Simulation summary

Calculations on a N atom occupying an O lattice site adjacent to a Ti atom occupying an In lattice site in bixbyite indium oxide (charge +1, spin 1/2, on the In site with 6 O at a mean 2.19 Å, about C1 symmetry, nucleus: In with 5 O at 2.14 to 2.22 Å and 1 N at 2.21 Å, 2.21 Å from the atom with the most spin) with HSE06 (remark: this charge is never the stable one; the isotropic part lacks core polarization) yield a ¹¹⁵In isotropic hyperfine constant of -152 MHz and an anisotropic ¹¹⁵In hyperfine interaction constant b (A∥ = a + 2b) of -1.47 MHz.